First-principles data

At the r2SCAN level, polar orthorhombic (Pca21) ZrO2 with Sc on 6.25% of the cation sites and compensating vacancies on 1.56% of the O sites ((001) film at -1% biaxial strain, one quasi-random Zr30Sc2O63 cell, lowest unconstrained path found for polarization reversal in 32 formula units) (remark: not checked against measurements; the path passes a structure below both polar states) shows a polarization reversal barrier of 28.3 meV per formula unit. At the HSE06 on r2SCAN+rVV10 geometries level, polar orthorhombic (Pca21) Hf0.5Zr0.5O2 with Co on 6.25% of the cation sites and compensating vacancies on 3.12% of the O sites (stress-free, one Hf15Zr15Co2O62 SQS, homogeneous ferroelectric reversal, oxygen shifting across the cation planes via the Pbcm phase) (remark: not checked against measurements) shows a polarization reversal barrier of 184.4 meV per formula unit. At the r2SCAN+rVV10 level, polar orthorhombic (Pca21) HfO2 with Sr on 3.12% of the cation sites and compensating vacancies on 1.56% of the O sites (film orientation (111), biaxial strain 0%, one Hf31SrO63 SQS, switching path: uniform, via Pbcm, oxygen through the cation planes) (remark: not checked against measurements) shows a polarization reversal barrier of 161.7 meV per formula unit, a ΔE between final and initial polarization states, E_final − E_initial, with dopants kept on their original sites of -0.1 meV per formula unit, a P_sp (half the switching charge along c) of 65.9 μC/cm² and a P_s (⊥ film plane) of 38.4 μC/cm². According to r2SCAN+rVV10, wurtzite AlN with Sc on 50% of the cation sites, with the dopants filling adjacent basal planes in turn (stress-free, Al24Sc24N48 cell, lowest unconstrained path found for polarization reversal in 48 formula units) (remark: not checked against measurements; the path passes a structure below both polar states; its saddle is one of uniform reversal) has a polarization reversal barrier of 35.4 meV per formula unit.